First-principles data

tetragonal aluminum monoxycarbide (space group No. 115), biaxial ε_∥ = +2%, (001) plane by DFT-PBEsol -> lowest optical phonon at the zone centre (negative if imaginary) 308.3 cm⁻¹, mean lattice thermal conductivity at 300 K 49.25 W/(m K), lattice thermal conductivity across the c axis at 300 K 56.16 W/(m K), lattice thermal conductivity along the c axis at 300 K 35.43 W/(m K), mean lattice thermal conductivity at 300 K with a single isotope of each element 49.34 W/(m K)
rhombohedral tin diselenide (space group No. 166), at a pressure of 3 GPa by r2SCAN+rVV10 -> lowest optical phonon at the zone centre (negative if imaginary) 113.2 cm⁻¹
tetragonal Ta4WRe (space group No. 123) by HSEsol -> lowest optical phonon at the zone centre (negative if imaginary) 77.20 cm⁻¹
NiAs-type titanium monosulfide, uniaxial ε_[1-100] = -3.6%, ε_⊥ = 0 by DFT-r2SCAN -> lowest optical phonon at the zone centre (negative if imaginary) 252.4 cm⁻¹